According to r2SCAN ΔSCF on r2SCAN+rVV10 geometries, a C atom (bonded to 3 H and C; 0.6 Å above the adsorbate-free surface's top heavy atom) of intact adsorbed acetylacetone (enol) on non-crystalline Al2O3 carrying 7.2 OH per nm² of surface (at a coverage of 0.90/nm²) (remark: one small patch, and a learned potential made the glass; the surface is metastable, as it has a lower form) has a binding energy Eb of the carbon 1s level with respect to the vacuum level of the surface without adsorbates (calibrated to one measured line) of 290.39 eV. At the r2SCAN+rVV10 level, antipolar orthorhombic (Pbca) ZrO2 with Si on 3.12% of the cation sites and uncompensated vacancies on 3.12% of the O sites (stress-free, one quasi-random Zr31SiO62 cell) shows a volume per cation site of 33.61 Å3. According to LAK on r2SCAN geometries, an In atom (bonded to 5 O; 3.56 Å from the defect) at an O vacancy holding one H (charge +1; as H on metal; the missing O was bonded to 1 In, 1 Ga and 1 Zn; nearest metals In at 2.0 Å, Zn at 2.0 Å, Ga at 3.4 Å, In at 3.6 Å and Zn at 4.1 Å) in amorphous InGaZnO4 of low density (4.75 g/cm³) (remark: such values missed their lab check, which had only other elements; a learned potential made the glass; the sign means little, as η is near 1) has a ¹¹⁵In C_Q of 107 MHz. According to r2SCAN meta-GGA, the Vac_O-S_O associate in baddeleyite-type hafnia (defect charge 0, O site with CN = 3, host d(O–Hf) = 2.04–2.14 Å) has a q_Bader(Hf) for one atom 2.0 Å from the defect center of 2.29 e, a q_Bader(Hf) for one atom 2.1 Å from the defect center of 2.14 e, a Bader charge on a single O atom at 2.5 Å from the defect centre, the lower of 2 distinct values there of -1.37 e, an O QTAIM charge (single atom, 2.5 Å from the defect centre, higher-valued of 2 site types there) of -1.31 e, a q_Bader(Hf) for one atom 2.6 Å from the defect center of 2.30 e and a q_Bader(O) for one atom 2.7 Å from the defect center of -1.30 e. According to r2SCAN+rVV10, Si2Cl6 adsorbed on bare rutile-phase TiO2(110) (molecular adsorbate, areal density 0.87 nm⁻²) (remark: not checked against measurements; depends on the slab's thickness; at best metastable, as a reacted form is lower in r2SCAN+rVV10) has an E_slab+ads − E_slab − E_ads,free of -0.80 eV. At the DFT (PBEsol) level, zinc blende AlN with Si on 18.8% of the cation sites and compensating vacancies on 6.25% of the cation sites (stress-free, one quasi-random Al36Si9N48 cell) (remark: not checked against measurements) shows an a-axis lattice constant of 4.340 Å. According to DFT (PBEsol), HfO2:Zr (Pca2₁, Zr on 50% of cation sites) (fully relaxed (zero stress), one Hf16Zr16O64 SQS realization, single ferroelectric domain, Voigt axes 1 ∥ long lattice vector and 3 ∥ P counted from fluorite) (remark: not checked against measurements) has an elastic stiffness constant C44 of 87 GPa, an elastic stiffness constant C55 of 89 GPa and an elastic stiffness constant C66 of 128 GPa. According to ωB97M-V//r2SCAN+rVV10, bis(ethylcyclopentadienyl)ruthenium adsorbed on a full inhibitor layer of pivalic acid (bound by tBuCOOH + OH* → C5H9O2* + H2O; 0.7 per nm²) on methyl-functionalized amorphous SiO2 (model of SiOCH) with 2.8 Si-CH3/nm² and 1.4 OH/nm² (slab cell with a surface area of 1.45 nm²) (remark: not checked against measurements; one patch of a glass that a learned potential made; the slab may have a lower form) has a non-dissociative adsorption energy (negative if bound) of -0.85 eV. According to PBE0-D3(BJ)//ωB97X-D3(BJ), the gas-phase dissociation HMe-amd → CH3NCCH3 + NHMe (parent molecule: N,N'-dimethylacetamidine) (remark: not checked against measurements) has a BDE(0 K) of 3.82 eV. At the HSE06 hybrid DFT level, In1 La1 Ni1 (P-62m) (structure optimized with r2SCAN) shows a specific Sharvin conductance, (0001) plane of 0.583 ×10¹⁵ S/m², a specific Sharvin conductance, (10-10) plane of 0.338 ×10¹⁵ S/m², a specific Sharvin conductance, (11-20) plane of 0.335 ×10¹⁵ S/m² and a specific Sharvin conductance, (10-11) plane of 0.545 ×10¹⁵ S/m². According to PBEsol ΔSCF on HSE06 geometries, an Al atom (bonded to 5 O at 1.80 to 1.92 Å; 0.8 Å into the amorphous Al2O3 from the interface) in a stack of layer of (100)-oriented o-HfO2 with an amorphous Al2O3 underlayer (remark: atoms' shifts narrowly missed their lab check; one small model of the interface; the frozen core made Al's shifts 12% off in test molecules) has a ΔEB(Al 2p) referenced to the average line position inside the a-Al2O3 layer of -0.12 eV, an initial-state shift ΔEB of the Al 2p level relative to its mean in the interior of the amorphous Al2O3 of 0.12 eV and an electronic relaxation contribution to the Al 2p BE shift from the average over interior aluminum atoms of the amorphous Al2O3 of -0.24 eV. According to ωB97M-V/SMD//B3LYP-D4 with 12 explicit outer waters, the aqueous equilibrium [Al(H2O)6]³⁺ + C2H4O7P2⁴⁻ ⇌ [Al(C2H4O7P2)(H2O)4]⁻ + 2 H2O (ligand, in any protonation state: 1-hydroxyethane-1,1-diphosphonate) (remark: this method missed its lab check; the method's mean absolute error on like measurements is 1.8 log units) has a log stability constant (log₁₀ K) at 25 °C of 21.2 and a standard Gibbs free energy of reaction at 25 °C of -121.2 kJ mol⁻¹. According to DLPNO-CCSD(T)/CBS//B3LYP-D4 plus ωB97M-V/SMD solvation with no outer waters, ligand exchange between [Si(C2H4NO2)(OH)5]²⁻ and C2H5NO2 in water (yielding [Si(C2H4NO2)2(OH)4]²⁻ + H2O) (ligand, in any protonation state: glycinate) (remark: not checked against measurements, and ωB97M-V/SMD's mean absolute error on binding constants is 8.1 log units) has a log_10 K (25 °C) of 2.8. According to HSE06 hybrid DFT, a B_Si center in β-silicon nitride (P63/m) (most stable configuration of each charge state) (remark: the supercell may bias an open shell's anisotropy; not checked against measurements) has a formation energy sensitivity to equibiaxial tensile strain in the (001) plane for the defect with charge 0, ∂E_form/∂ε of 97 meV/%, a strain sensitivity of the defect formation energy under [100] uniaxial tensile stress, signed minimum over orientations (q = 0) of 18 meV/% and a maximum ∂E_form/∂ε over orientations, uniaxial tension along [100] with lateral relaxation, charge state 0 of 35 meV/%. At the binary-encounter-Bethe (BEB) theory on Hartree-Fock orbitals with an ωB97M-V threshold level, gaseous IrCl(OH) (name: chloro(hydroxo)iridium) (remark: not checked against measurements; its ionization threshold is unsure; Hartree-Fock's electronic state may differ from DFT's) shows a Maxwell-averaged electron ionisation rate coefficient ⟨σv⟩ at Te = 2 eV of 1.6e-16 m³/s, a Maxwell-averaged electron ionisation rate coefficient ⟨σv⟩ at Te = 3 eV of 1.5e-15 m³/s, a Maxwell-averaged electron ionisation rate coefficient ⟨σv⟩ at Te = 5 eV of 1.1e-14 m³/s and a Maxwell-averaged electron ionisation rate coefficient ⟨σv⟩ at Te = 10 eV of 6.2e-14 m³/s. According to r2SCAN ΔSCF, a H_i center in sinoite (disilicon dinitride oxide) (charge +1, atom: Si with 1 O at 1.61 Å and 3 N at 1.70 to 1.83 Å, 2.2 Å from the defect) (remark: such values missed their lab check; the frozen core may make Si's shifts 10 to 20% too large) has a Si 2p core-level shift (CLS) referenced to the ideal bulk crystal of 1.22 eV, an initial-state Si 2p binding-energy shift with respect to the pristine crystal of 1.23 eV and a screening contribution to the Si 2p binding-energy shift with respect to the pristine crystal of -0.01 eV.